Simulation summary

compound  system  method  remark  result
2×1 reconstruction of the clean Ge(001) surface  reaction Si3H8(g) → Si3H7* + H* (dissociative adsorption) at the two atoms of one dimer (bare Ge and bare Ge), 2.56 nm² surface cell  transition-state theory on HSE06-D3(BJ)//r2SCAN+rVV10  r2SCAN+rVV10 missed its lab check on barriers  log10 of the gas-surface reaction rate in s⁻¹ per free site at a reactant gas pressure of 1 Torr and 300 °C 3.5; log10 of the gas-surface reaction rate in s⁻¹ per free site at a reactant gas pressure of 1 Torr and 400 °C 2.9; log10 of the gas-surface reaction rate in s⁻¹ per free site at a reactant gas pressure of 1 Torr and 500 °C 2.6; lg(k/s⁻¹), adsorbed state → TS, at 300 °C 6.9; lg(k/s⁻¹), adsorbed state → TS, at 400 °C 7.7; lg(k/s⁻¹), adsorbed state → TS, at 500 °C 8.3
amorphous SiO2 with 4.1 F per nm²  etch step (*O)2SiF2 + CF3(g) → (*O)SiF2• + *OCF3 (CF3• breaking the Si-O back bond, from the O side), at a site with one Si that starts bonded to F at 1.56, F at 1.58, O at 1.60 and O at 1.61 Å, whose 1.61 Å bond breaks, 1.45 nm² cell  transition-state theory on r2SCAN+rVV10  this method missed its lab check on barriers; a lower path may exist; one patch of a glass that a learned potential made; one site of one small amorphous model; semilocal DFT tends to lower or remove radicals' barriers; the surface is metastable, as it has a lower form  log₁₀[r(1 Torr, 25 °C)/s⁻¹] for reaction from the gas phase (r per free site) -35.0; log₁₀[r(1 Torr, 250 °C)/s⁻¹] for reaction from the gas phase (r per free site) -19.2; log₁₀[r(1 Torr, 600 °C)/s⁻¹] for reaction from the gas phase (r per free site) -10.6; log₁₀[k(25 °C)/s⁻¹] for reaction from the adsorbed complex -29.1; log₁₀[k(250 °C)/s⁻¹] for reaction from the adsorbed complex -11.5; log₁₀[k(600 °C)/s⁻¹] for reaction from the adsorbed complex -2.1
β-ZrF4 (100) facet  ligand transfer F* + SiCl4 → Cl* + SiFCl3, which hands Cl to a top Zr atom (originally bonded to 6 F; already with 1 Cl in place of as many F), 1.54 nm² surface cell  transition-state theory on ωB97M-V//r2SCAN+rVV10  r2SCAN+rVV10 missed its lab check on barriers  log10 of the rate of passing over the activation barrier in s⁻¹ per available site, gas reactant at 1 Torr, 150 °C -4.3; log10 of the rate of passing over the activation barrier in s⁻¹ per available site, gas reactant at 1 Torr, 250 °C -3.4; log10 of the rate of passing over the activation barrier in s⁻¹ per available site, gas reactant at 1 Torr, 350 °C -2.8; log10 of the rate coefficient in s⁻¹ for crossing the activation barrier from the adsorbed state, 150 °C 0.9; log10 of the rate coefficient in s⁻¹ for crossing the activation barrier from the adsorbed state, 250 °C 2.9; log10 of the rate coefficient in s⁻¹ for crossing the activation barrier from the adsorbed state, 350 °C 4.3
H-terminated Si(110) (one H per surface Si atom)  etch step (*Si)(*SiH)Si(OH)2 + HF(g) → (*SiH)SiF(OH)2 + *SiH (HF breaking the Si-Si back bond; once the site has reacted with 1 H2O), 1.25 nm² surface cell  transition-state theory on HSE06-D3(BJ)//r2SCAN+rVV10  r2SCAN+rVV10 missed its lab check on barriers  log₁₀[r(1 Torr, 25 °C)/s⁻¹] for reaction from the gas phase (r per free site) -15.2; log₁₀[r(1 Torr, 250 °C)/s⁻¹] for reaction from the gas phase (r per free site) -7.3; log₁₀[r(1 Torr, 600 °C)/s⁻¹] for reaction from the gas phase (r per free site) -3.0; log₁₀[k(25 °C)/s⁻¹] for reaction from the adsorbed complex -13.2; log₁₀[k(250 °C)/s⁻¹] for reaction from the adsorbed complex -1.9; log₁₀[k(600 °C)/s⁻¹] for reaction from the adsorbed complex 4.1
β-Si3N4(0001) surface with 6.0 NH2 groups and 6.0 NH groups per nm²  etch step (*N)2(*NH)HfF + HF(g) → (*N)2HfF2···*NH2 (HF adding across the Hf-N back bond (to *NH); Hf in place of the reacting Si atom; the site also has a dative bond to *NH), 1.50 nm² surface cell  transition-state theory on HSE06-D3(BJ)//r2SCAN+rVV10 with a ωB97M-V cluster correction  r2SCAN+rVV10 missed its lab check on barriers  log₁₀[r(1 Torr, 250 °C)/s⁻¹] for reaction from the gas phase (r per free site) 3.0; log₁₀[r(1 Torr, 600 °C)/s⁻¹] for reaction from the gas phase (r per free site) 3.1
hydrogen-terminated InN(000-1) surface  reaction CH3(g) + H* → CH4(g) (abstraction by a radical) at a surface N atom, 75% H coverage of the top-layer atoms, lateral cell area 1.30 nm²  transition-state theory on rev-vdW-DF2//r2SCAN+rVV10  r2SCAN+rVV10 missed its lab check on barriers  log10 of the gas-surface reaction rate in s⁻¹ per free site at a reactant gas pressure of 1 Torr and 400 °C 3.3; log10 of the gas-surface reaction rate in s⁻¹ per free site at a reactant gas pressure of 1 Torr and 550 °C 3.5; log10 of the gas-surface reaction rate in s⁻¹ per free site at a reactant gas pressure of 1 Torr and 700 °C 3.6
clean GaAs(110) surface  etch step PF3(g) → F (on 1 Ga) + PF2 (on 1 As) (PF3 breaking its P-F bond), 1.35 nm² surface cell  transition-state theory on r2SCAN+rVV10  not checked against measurements  log₁₀[r(1 Torr, 25 °C)/s⁻¹] for reaction from the gas phase (r per free site) -2.2; log₁₀[r(1 Torr, 250 °C)/s⁻¹] for reaction from the gas phase (r per free site) -0.6; log₁₀[r(1 Torr, 600 °C)/s⁻¹] for reaction from the gas phase (r per free site) 0.4; log₁₀[k(25 °C)/s⁻¹] for reaction from the adsorbed complex 0.8; log₁₀[k(250 °C)/s⁻¹] for reaction from the adsorbed complex 5.7; log₁₀[k(600 °C)/s⁻¹] for reaction from the adsorbed complex 8.4
otherwise H-covered AlN(0001)  reaction N2H4(g) + C2H5* → N2H3* + C2H6(g) (exchange with a surface group; the molecule's H atom bonds to the surface group's C atom, and the rest of the molecule stays on the surface) at a surface Al atom, H on three top atoms in four, a neighbouring Al bears H, 1.00 nm² cell  transition-state theory on HSE06-D3(BJ)//r2SCAN+rVV10  not checked against measurements; the surface rearranged as it relaxed  log10 of the pseudo-first-order rate constant (s⁻¹) for reaction of a free site with the gas at 1 Torr and 1350 °C 4.3; log10 of the pseudo-first-order rate constant (s⁻¹) for reaction of a free site with the gas at 1 Torr and 1600 °C 4.0; log10(k_f/s⁻¹) at 1100 °C starting from the adsorbed pre-reaction complex 7.1; log10(k_f/s⁻¹) at 1350 °C starting from the adsorbed pre-reaction complex 8.0; log10(k_f/s⁻¹) at 1600 °C starting from the adsorbed pre-reaction complex 8.6
Cl/Si0.5Ge0.5(100)-(2×1) at a coverage of one Cl on each dimer atom  etch step (*Ge)(*Si)GeCl2 + HCl(g) → (*Ge)GeCl3 + *SiH (HCl breaking the Ge-Si back bond; once the site has reacted with 1 HCl), reacting Ge with initial Ge–Cl 2.17, 2.18 Å, Ge–Si 2.41 Å and Ge–Ge 2.45 Å, 2.41 Å bond cleaved, 1.22 nm² supercell  transition-state theory on HSE06-D3(BJ)//r2SCAN+rVV10 with a CCSD(T) cluster correction  r2SCAN+rVV10 missed its lab check on barriers; a lower path may exist; includes the strain of a crowded layer; one random arrangement of the alloy  log₁₀[r(1 Torr, 25 °C)/s⁻¹] for reaction from the gas phase (r per free site) -33.1; log₁₀[r(1 Torr, 250 °C)/s⁻¹] for reaction from the gas phase (r per free site) -17.8; log₁₀[r(1 Torr, 600 °C)/s⁻¹] for reaction from the gas phase (r per free site) -9.5; log₁₀[k(25 °C)/s⁻¹] for reaction from the adsorbed complex -26.5; log₁₀[k(250 °C)/s⁻¹] for reaction from the adsorbed complex -10.3
hydroxylated β-Ga2O3(010), with 5.8 terminal OH and 5.8 bridging OH per nm²  reaction O-Sn(OMe)3* + H2O → O-Sn(OH)(OMe)2* + MeOH (co-reactant's ligand exchange; following O-H* + Sn(OMe)4 → O-Sn(OMe)3* + MeOH; the grafted Sn is bonded to two O and one OH of the surface), 1.37 nm² cell  transition-state theory on rev-vdW-DF2//r2SCAN+rVV10  r2SCAN+rVV10 missed its lab check on barriers  log10 of the gas-surface reaction rate in s⁻¹ per free site at a reactant gas pressure of 1 Torr and 100 °C -3.1; log10 of the gas-surface reaction rate in s⁻¹ per free site at a reactant gas pressure of 1 Torr and 200 °C -2.1; log10 of the gas-surface reaction rate in s⁻¹ per free site at a reactant gas pressure of 1 Torr and 300 °C -1.5; log10 of the gas-surface reaction rate in s⁻¹ per free site at a reactant gas pressure of 1 Torr and 400 °C -1.1; lg(k/s⁻¹), adsorbed state → TS, at 100 °C -0.1; lg(k/s⁻¹), adsorbed state → TS, at 200 °C 2.5
fluorinated anatase TiO2(001), with 4.7 terminal F per nm²  etch step HF(g) → F (on 1 Ti) + H (on 1 O), with the surface's Ti-F formed (HF splitting its H-F bond, starting over Ti and O), 1.28 nm² cell  transition-state theory on HSE06-D3(BJ)//r2SCAN+rVV10  not checked against measurements  log10 of the rate of passing over the activation barrier in s⁻¹ per available site, gas reactant at 1 Torr, 250 °C 4.3; log10 of the rate of passing over the activation barrier in s⁻¹ per available site, gas reactant at 1 Torr, 600 °C 3.9; log10 of the rate coefficient in s⁻¹ for crossing the activation barrier from the adsorbed state, 25 °C 10.8; log10 of the rate coefficient in s⁻¹ for crossing the activation barrier from the adsorbed state, 250 °C 11.5
clean (111) surface of Rh  reaction NH3 → NH2* + H* (dissociative adsorption), 0.99 nm² surface cell  transition-state theory on r2SCAN+rVV10  this method missed its lab check on barriers; r2SCAN+rVV10's magnetism here may be an artefact  log10 of the gas-surface reaction rate in s⁻¹ per free site at a reactant gas pressure of 1 Torr and 300 °C 1.5; log10 of the gas-surface reaction rate in s⁻¹ per free site at a reactant gas pressure of 1 Torr and 400 °C 1.6; lg(k/s⁻¹), adsorbed state → TS, at 100 °C -4.3; lg(k/s⁻¹), adsorbed state → TS, at 200 °C -0.8; lg(k/s⁻¹), adsorbed state → TS, at 300 °C 1.5; lg(k/s⁻¹), adsorbed state → TS, at 400 °C 3.1